First-principles data

- NpRbS<sub>2</sub> (R-3m): r2SCAN+rVV10 nearest-neighbour Np–S distance 2.84 angstrom, nearest-neighbour Rb–S distance 3.33 angstrom